{"compound": "GaScO₃", "space_group": "R3c", "method": "r2SCAN meta-GGA", "shear modulus of elasticity [GPa]": 83, "Young's modulus (Y) [GPa]": 219}